(001)-oriented monoclinic Ni3Al4 surface (C2/m), 4.5 Å film
functional: GGA-PBEsol
density of states within about 0.2 eV of the Fermi level: 0.603 states/eV per atom

tetragonal AgCuAl (I4mm)
functional: r²SCAN
density of states within about 0.2 eV of the Fermi level: 0.212 states/eV per atom
mean Fermi velocity: 11.45 10⁵ m/s

TiIrSi2 (P21/m)
functional: GGA-PBEsol
density of states within about 0.2 eV of the Fermi level: 0.540 states/eV per atom

(110)-oriented CsCl-type LiAg surface, 8.8 Å film
functional: LDA (VWN)
remark: doubtful
density of states within about 0.2 eV of the Fermi level: 0.319 states/eV per atom

(100)-oriented tetragonal InAg3 surface (I4/mmm), 6.3 Å film
functional: optB88-vdW
remark: doubtful: the k-mesh, or the interpolation on it, may be too coarse
density of states within about 0.2 eV of the Fermi level: 0.267 states/eV per atom

monoclinic CoAgCu (P2_1/m)
functional: GGA-PBE
density of states within about 0.2 eV of the Fermi level: 0.826 states/eV per atom
spin polarisation near the Fermi level: -64.28 %
largest spin moment on one atom: 1.719 μB

tetragonal Sr2CuO4 (I4/mmm)
functional: GGA-PBEsol
density of states within about 0.2 eV of the Fermi level: 0.603 states/eV per atom

moly disilicide, (001) surface slab, about 8 Å thick, with As for the outermost Si
functional: GGA-PBEsol
density of states within about 0.2 eV of the Fermi level: 0.684 states/eV per atom

monoclinic CoCrSi2 (P2_1)
functional: r²SCAN
density of states within about 0.2 eV of the Fermi level: 0.462 states/eV per atom
spin polarisation near the Fermi level: -32.80 %
largest spin moment on one atom: 0.708 μB

trigonal GaVGe2 (P3m1)
functional: GGA-PBEsol
density of states within about 0.2 eV of the Fermi level: 0.733 states/eV per atom

monoclinic AgPt3Au2 (C2)
functional: r²SCAN
density of states within about 0.2 eV of the Fermi level: 0.616 states/eV per atom

Ta2TiC3 (Immm), (001) surface, 9.4 Å film
functional: GGA-PBEsol
density of states within about 0.2 eV of the Fermi level: 0.336 states/eV per atom

(110)-oriented cubic BeCo surface (Pm-3m), 3.6 Å film
functional: rSCAN
density of states within about 0.2 eV of the Fermi level: 0.727 states/eV per atom
spin polarisation near the Fermi level: -49.12 %
largest spin moment on one atom: 1.408 μB

(11-20)-oriented hexagonal ZrTiN2 surface (P-6m2), 9.2 Å film
functional: r²SCAN
density of states within about 0.2 eV of the Fermi level: 0.449 states/eV per atom

(010)-oriented orthorhombic Zr3TiN2 surface (Amm2), 7.7 Å film
functional: GGA-PBE
density of states within about 0.2 eV of the Fermi level: 0.913 states/eV per atom

(110)-oriented orthorhombic KHg2 surface (Imma), 4.3 Å film
functional: GGA-PBEsol
density of states within about 0.2 eV of the Fermi level: 0.574 states/eV per atom

(100)-oriented tetragonal YNi2Ge2 surface (I4/mmm), 8.1 Å film
functional: DFT-LDA
density of states within about 0.2 eV of the Fermi level: 0.675 states/eV per atom

Cu3Sn, (0001) surface slab, about 9 Å thick, with Rh for the outermost Sn
functional: GGA-PBE
remark: doubtful
density of states within about 0.2 eV of the Fermi level: 0.349 states/eV per atom

(110)-oriented tetragonal AgCuZn2 surface (P4/mmm), 6.4 Å film
functional: PBE+D3
remark: doubtful
density of states within about 0.2 eV of the Fermi level: 0.384 states/eV per atom

(001)-oriented orthorhombic monostrontium ruthenate surface, 8.3 Å film
functional: PBE+rVV10L
density of states within about 0.2 eV of the Fermi level: 0.869 states/eV per atom

(100)-oriented monoclinic PtCu2 surface (C2/m), 15.8 Å film
functional: GGA-PBEsol
density of states within about 0.2 eV of the Fermi level: 0.533 states/eV per atom

PtPdGeSi (Pmn21)
functional: DFT-LDA
density of states within about 0.2 eV of the Fermi level: 0.248 states/eV per atom

(010)-oriented monoclinic Na6ZnSn2 surface (C2/m), 8.2 Å film
functional: PBE+D3(BJ)
density of states within about 0.2 eV of the Fermi level: 0.398 states/eV per atom

(001)-oriented cubic technetium surface (Fm-3m), 3.9 Å film
functional: GGA-PBE
density of states within about 0.2 eV of the Fermi level: 1.277 states/eV per atom

(11-20)-oriented hexagonal Ge3C surface (P6_3mc), 5.5 Å film
functional: GGA-PBE
density of states within about 0.2 eV of the Fermi level: 0.430 states/eV per atom

(11-20)-oriented trigonal barium silicide surface, 4.0 Å film
functional: RPBE+D3
density of states within about 0.2 eV of the Fermi level: 0.466 states/eV per atom

(010)-oriented monoclinic barium diazenide surface (C2/c), 6.5 Å film
functional: r²SCAN
density of states within about 0.2 eV of the Fermi level: 0.531 states/eV per atom

(100)-oriented orthorhombic MgCuSe2 surface (Pmn2_1), 8.0 Å film
functional: GGA-PBEsol
density of states within about 0.2 eV of the Fermi level: 0.565 states/eV per atom

TiAl2 (Cmmm), (010) surface, 6.1 Å film
functional: r²SCAN
density of states within about 0.2 eV of the Fermi level: 0.389 states/eV per atom

rhombohedral tantalum(IV) telluride (R-3m), two-dimensional structure, 2 layers
functional: GGA-PBE
density of states within about 0.2 eV of the Fermi level: 0.609 states/eV per atom

(001)-oriented MoPt2-type VNi2 surface, 11.3 Å film
functional: WC
density of states within about 0.2 eV of the Fermi level: 1.208 states/eV per atom

SnGe (P63/mmc), (11-20) surface, 9.7 Å film
functional: DFT-LDA
density of states within about 0.2 eV of the Fermi level: 0.546 states/eV per atom